We ran PBEsol on HSE06 geometries on a vacancy of Ga next to a vacancy of N in wurtzite GaN (space group P63mc) (charge +1, spin 1/2, about C1 symmetry, nucleus: N with 3 Ga at 1.85 to 1.87 Å, 3.45 Å from the atom with the most spin, mean of 2 alike) and found that its ¹⁴N isotropic hyperfine coupling constant is 6.60 MHz, its ¹⁴N anisotropic hyperfine constant b (A∥ = a + 2b) is 4.36 MHz, its quadrupolar coupling constant CQ for nitrogen-14 is -1.44 MHz and its integrated spin magnetization in the atom's Voronoi volume is 0.095 electrons.
We ran ωB97M-V//ωB97X-D3(BJ) on the gas-phase dissociation TiCpMe2⁺ → TiCpMe + CH3⁺ (remark: not checked against measurements) and found that its energy change on dissociation at 0 K is 5.45 eV.